crystal  space group  functional  result
Ni2Pd  P-3m1, No. 164  DFT-PBEsol  theoretical density 10.32 g/cm³; mean distance to the closest neighbouring atom 2.475 angstrom; unit-cell parameter a 2.597 angstrom; unit-cell edge length c 6.162 angstrom; average of the 12 shortest interatomic distances from the Pd site 2.603 angstrom
HfZrSiO6  P3m1  DFT (r2SCAN)  theoretical density 7.360 g/cm³; mean distance to the closest neighbouring atom 1.983 angstrom; unit-cell parameter a 3.562 angstrom; unit-cell edge length c 8.085 angstrom; average of the 8 shortest interatomic distances from the Si site 2.017 angstrom